[SevenNet-0 (machine-learned potential)] WMoN₂ (Pmm2, orthorhombic): shear modulus (Hill average) = 90.17 GPa, Young's modulus (Hill average) = 248.2 GPa, Poisson's ratio (Hill average) = 0.376, longitudinal speed of sound in a polycrystal = 6.088 km/s, transverse speed of sound in a polycrystal = 2.711 km/s, elastic Debye temperature = 417.0 K
[DFT (PBEsol)] WMoB₄ (P-3m1, trigonal), biaxially strained by +1.2% in the (0001) plane: volume = 9.2 Å³ per atom
[HSE06 hybrid DFT] α-BeCl₂ (Ibam, orthorhombic), biaxially strained by -1% in the (100) plane: calculated band gap = 7.89 eV
[DFT (PBE)] LaNi9In2 (P4/mbm): net magnetic moment = 0.13 μB per atom